| Formula | System | Functional | Remark | Result |
|---|---|---|---|---|
| a-SiO2 (4.1 OH/nm²) | reaction O-H* + TaCl5 → O-TaCl4* + HCl at a full inhibitor layer of (dimethylamino)trimethylsilane (bound by SiMe3(NMe2) + H* → SiC3H9* + C2H7N; 2.8 per nm²), at a gas pressure of 10 Pa, in a 1.45 nm² simulation cell | transition-state theory on rev-vdW-DF2//r²SCAN+rVV10 | not checked against measurements; one patch of a glass that a learned potential made; the slab has a lower form; with estimated vibrations | log10 of the rate constant of the reaction from the adsorbed state in s⁻¹ (400 °C) -2.2 |
| amorphous InGaZnO4 of low density (4.75 g/cm³) | O atom (bonded to 3 In; 3.88 Å from the defect) at interstitial H (charge +1; as a hydroxyl; nearest metals In at 2.6 Å, In at 2.6 Å, Zn at 3.7 Å, Zn at 3.7 Å and Zn at 3.8 Å) | r2SCAN meta-GGA | such values missed their lab check; a learned potential made the glass | quadrupole coupling C_Q of ¹⁷O 5.80 MHz; field-gradient asymmetry η 0.48 |